Simulation summary

r²SCAN predicts that Ga3Al2As2Sb3 (space group I-4m2) has an effective mass of electrons of 0.06 mₑ. HISS+SOC predicts that C2F3N (space group P2_1/c, No. 14) (at 1.5 GPa) (remark: doubtful) has an effective mass of electrons of 2.84 mₑ. r²SCAN gives BaSrGeS4 (space group P21/m) (remark: doubtful) an effective mass of electrons of 0.83 mₑ. rVV10 gives C4H12F4O2Te2Pb2 (space group P-1, No. 2) (at 4.5 GPa) an effective mass of electrons of 0.78 mₑ. r2SCAN+rVV10 gives SnC2O4 (space group C2/c) (-1.5% biaxial strain in the (001) plane) (remark: doubtful) an effective mass of electrons of 5.09 mₑ. SCAN predicts that MoV2O8 (space group Cmm2, No. 35) has an effective mass of electrons of 0.93 mₑ. HSE predicts that Zn4Hg2S3Se3 (space group P3m1, No. 156) has an effective mass of electrons of 0.13 mₑ. HSE06+D3 predicts that C3H5ClN2S (space group P2_1/c, No. 14) (remark: doubtful) has an effective mass of electrons of 4.54 mₑ. PBEsol+D3(BJ) predicts that Cu2CdSiS2Se2 (space group C2) (+0.75% shear strain between [100] and [010]) has an effective mass of electrons of 0.11 mₑ. vdW-DF-cx predicts that SnZnGeO5 (space group C2/c, No. 15) has an effective mass of electrons of 0.26 mₑ. rVV10 gives C2H2N4O12 (space group P2_1/c, No. 14) ((010)-plane biaxial strain: -2.4%) (remark: doubtful) an effective mass of electrons of 8.61 mₑ. LDA gives C3H3BrN2O3 (space group P2_1/m, No. 11) an effective mass of electrons of 3.57 mₑ. mBEEF predicts that RbBeSb (space group P63/mmc) has an effective mass of electrons of 0.40 mₑ. HSE predicts that CdHfO3 (space group R-3) (on the lattice of CaHfO3) has an effective mass of electrons of 0.43 mₑ. GGA-PBEsol gives rhombohedral diindium trioxide (under uniaxial strain of -4.5% in the [1-100] direction, other dimensions fixed) an effective mass of electrons of 0.17 mₑ. Experimentally, unstrained In2O3 (cubic, Ia-3) has an electron mass of 0.3 m_e. vdW-DF-cx predicts that PdSBr (space group C2/m, No. 12) (remark: doubtful) has an effective mass of electrons of 0.60 mₑ. rVV10 predicts that InB2N3 (space group P6_3/m, No. 176) has an effective mass of electrons of 0.32 mₑ. rSCAN predicts that HgMgTe2 (space group Pmn2_1, No. 31) (under uniaxial strain of -0.75% in the [010] direction) has an effective mass of electrons of 0.10 mₑ. AK13 predicts that Ti2ZrBa3O9 (space group Amm2, No. 38) ((001) plane strained biaxially by +1%, remaining dimensions unchanged) has an effective mass of electrons of 1.16 mₑ. r²SCAN gives barium zirconium oxide (space group I4/mcm, No. 140) (+2.25% shear deformation between [100] and [001]) (remark: doubtful: the result may have an error that comes from the set-up or the analysis) an effective mass of electrons of 0.53 mₑ. LDA predicts that NbRb2O3F (space group I4mm, No. 107) (remark: doubtful) has an effective mass of electrons of 0.40 mₑ. optB88-vdW gives BaSrPb4O6 (space group Amm2) an effective mass of electrons of 0.37 mₑ. r2SCAN+D3(BJ)+SOC gives Zn2Si2P3Bi (space group C2, No. 5) (remark: doubtful) an effective mass of electrons of 0.27 mₑ. revTPSS gives Bi3Rh4Ti4As (space group P-43m, No. 215) an effective mass of electrons of 0.78 mₑ.